Computed values

an unsupported 6-cation-layer (100) slab cleaved from ferroelectric o-ZrO₂ (Pca21) (top and bottom surfaces each with 3 adsorbed H₂O per 26 Å² cell, polar direction c) was studied in one-shot HSE06 on r2SCAN+rVV10 orbitals and geometries (remark: not checked against measurements; some molecules are loosely bound and turn easily; sensitive to the arrangement of H; the k-mesh can miss a band edge), where its ionisation energy on the higher-vacuum-level side equals 7.45 eV, its ionisation potential referenced to the lower of the two faces' vacuum levels equals 7.41 eV, its E_vac − E_CBM at the surface with the higher vacuum level equals 1.67 eV, its E_vac − E_CBM on the side where the vacuum level is lower equals 1.63 eV and its computed band-gap energy (counting any surface states) equals 5.78 eV.
an unsupported 3-cation-layer (111) slab cleaved from ferroelectric o-HfO₂ (Pca21) (polar c axis, OH⁻ groups added to the positive face and H⁺ ions to the negative face, 1 of each per 45 Å² surface cell) was studied in one-shot HSE06 on r2SCAN+rVV10 orbitals and geometries (remark: not checked against measurements; sensitive to the arrangement of H; the k-mesh can miss a band edge), where its surface ionization energy at the positive end of the polarization equals 7.27 eV, its VBM depth below the vacuum level of the negative polar face equals 6.89 eV, its P+ surface electron affinity equals 1.62 eV, its χ (P⁻ surface) equals 1.23 eV and its computed band-gap energy (counting any surface states) equals 5.66 eV.